DFT results

Crystal & Symmetry & System & Theory & Result \\
\hline
Ti₂Tc & I4/mmm, #139 & - & r²SCAN & phonon-limited resistivity at 300 K along the best direction in r2SCAN 43.55 μΩ cm; ratio of the highest to the lowest resistivity by direction in r2SCAN 1.45; phonon-limited resistivity at 77 K by Ziman's formula in r2SCAN 6.57 μΩ cm; rise of the phonon-limited resistivity with temperature at 300 K in r2SCAN 0.369 % per K; Drude lifetime of the electrons at 300 K in r2SCAN 4.6 fs; plasma energy in r2SCAN 4.70 eV \\
L12 YPt₃ & - & - & r²SCAN & share of sunlight that a flat surface absorbs 44 %; plasmonic quality −ε1/ε2 at 633 nm 0.00; reflectance at 633 nm 50 %; transmittance of daylight through a film 10 nm thick 12 % \\
Hg₃Al₂S₄ & C2/m, #12 & - & r2SCAN+D4 & density 6.07 g/cm³ \\
LiSn₂Se₃ & Cmcm, #63 & - & r2SCAN+rVV10 & formation energy -0.69 eV/atom \\
NaSr₃Mg₄Rh₂ & Pm, #6 & wavelength: 633, thickness: 10 & r²SCAN & least plasma energy over polarisations 2.88 eV; ratio of the second-greatest to the greatest of the three principal plasma energies 0.94; reflectance at 633 nm 60 %; plasmonic quality −ε1/ε2 at 633 nm 0.75; lightness L* 81; redness a* 0.00 \\
Y₂Mg₂Ru & I4/mmm, #139 & - & r2SCAN+rVV10 & density 4.60 g/cm³; energy above competing phases -8 meV/atom; cohesive energy 4.04 eV/atom; states at Fermi level 0.47 per eV per atom \\
RbICl₂ & R-3m, #166 & - & r2SCAN+rVV10 & mean mass of the heavier carrier 1.37 mₑ; ratio of the heavier carrier's mean mass to the lighter one's 1.16 \\
Bi2SiO5 & Cmcm & - & r²SCAN & formation energy -1.98 eV/atom \\
MgZrN₂ & R-3m, #166 & - & r2SCAN, of the electrons alone, at long wavelengths & refractive index 2.773; birefringence 0.415 \\
Li₅NCl₂ & P-6m2, #187 & - & r2SCAN, of the electrons alone, at long wavelengths & refractive index 1.822; birefringence 0.008 \\
TaSiTe & P4/nmm, #129 & - & GGA-PBEsol & net magnetic moment 0.00 μB/atom \\
Cs2CeCl6 & P-3m1 & - & the Bethe-Salpeter equation (on r2SCAN's bands) & total oscillator strength of the first bright exciton 0.14 per nm³; height of the lowest singlet exciton above the lowest triplet 2.6 meV; binding energy of the lowest singlet exciton by the Bethe-Salpeter equation 1.884 eV; height of the first bright exciton above the lowest singlet 314 meV \\